Computed values

formula	symmetry	system	theory	net spin moment [μB/atom]
NbCoNiAl (110) surface	F-43m	8.3-Å-thick slab	hybrid DFT (HSE06)	0.50